NaLiTa2O4 [P-3m1, trigonal], +0.8% biaxial strain in the (0001) plane / PBEsol / energy difference ΔE with respect to the unstrained lattice 2.153 meV atom⁻¹ / mean biaxial stress (tension positive) 4.215 GPa
Bi2Sb4Se3Te6, two-dimensional (2D) nanosheet, +4% biaxial strain in its plane / PET-OMat-S+D3(BJ) (machine-learned potential) / energy difference ΔE with respect to the unstrained lattice 21.03 meV atom⁻¹ / mean in-plane stress (σ_xx + σ_yy)/2 (negative in compression) 2.556 N/m
wurtzite MgO [P63mc], +3% shear strain between [11-20] and [1-100] / rigid-ion Morse (force field) / energy difference ΔE with respect to the unstrained lattice 0.933 meV atom⁻¹ / shear stress τ 0.828 GPa
ordered Hf0.75Zr0.25O2 [Amm2, orthorhombic], +1.6% biaxial strain in the (001) plane / MACE-MPA-0+D3(BJ) (machine-learned potential) / energy difference ΔE with respect to the unstrained lattice 10.13 meV atom⁻¹ / mean biaxial stress (tension positive) 8.827 GPa
KLaSn2O6 [P4/mmm, tetragonal], +2.4% biaxial strain in the (001) plane, other dimensions held / r2SCAN / energy difference ΔE with respect to the unstrained lattice 16.70 meV atom⁻¹ / mean biaxial stress (tension positive) 8.225 GPa
Ba2PbHf3O9 [P4/mmm, tetragonal], +1.5% biaxial strain in the (110) plane / PBE (remark: doubtful) / energy difference ΔE with respect to the unstrained lattice 5.992 meV atom⁻¹
AlB5N5P [Cm, monoclinic], +1.5% shear strain between [100] and [010] / PBE+D3(BJ) / energy difference ΔE with respect to the unstrained lattice 1.324 meV atom⁻¹ / shear stress τ 2.397 GPa
Bi2RuFeO6 [R3, rhombohedral], +3% biaxial strain in the (0001) plane / MACE-MPA-0 (machine-learned potential) (remark: doubtful: the reference from which the result counts may be unsound) / energy difference ΔE with respect to the unstrained lattice 5.539 meV atom⁻¹
ordered GeS0.5Te0.5 [Cm, monoclinic], -2.4% uniaxial strain along [100] / PBEsol / energy difference ΔE with respect to the unstrained lattice 2.258 meV atom⁻¹ / σ_uniaxial (tensile > 0) -1.301 GPa
PtNi3Si4 [Pmc21, orthorhombic], -3% biaxial strain in the (001) plane / PBE (remark: doubtful) / energy difference ΔE with respect to the unstrained lattice 21.19 meV atom⁻¹
SnCSi2O8 [C2, monoclinic], -1.5% biaxial strain in the (010) plane / PBE / energy difference ΔE with respect to the unstrained lattice 1.956 meV atom⁻¹ / mean biaxial stress (tension positive) -1.327 GPa
GaAlAsP [Pm, monoclinic], -4.5% uniaxial strain along [010], other dimensions held / PET-MAD-S 1.6 (machine-learned potential) / energy difference ΔE with respect to the unstrained lattice 20.40 meV atom⁻¹ / σ_uniaxial (tensile > 0) -7.011 GPa
wurtzite aluminum nitride, -2.4% biaxial strain in the (10-10) plane / PET-MAD-S 1.6 (machine-learned potential) / energy difference ΔE with respect to the unstrained lattice 15.48 meV atom⁻¹ / mean biaxial stress (tension positive) -10.20 GPa
2H-SiC [P63mc], +3% biaxial strain in the (0001) plane, other dimensions held / PBE / energy difference ΔE with respect to the unstrained lattice 32.10 meV atom⁻¹ / mean biaxial stress (tension positive) 15.55 GPa
KNiPS4 [P42/mnm, tetragonal], +2% biaxial strain in the (001) plane / r2SCAN / energy difference ΔE with respect to the unstrained lattice 4.027 meV atom⁻¹ / mean biaxial stress (tension positive) 1.271 GPa
ordered SnS1.75Se0.25 [P3m1, trigonal], +2.4% biaxial strain in the (0001) plane / PBE+D3(BJ) / energy difference ΔE with respect to the unstrained lattice 10.79 meV atom⁻¹ / mean biaxial stress (tension positive) 3.079 GPa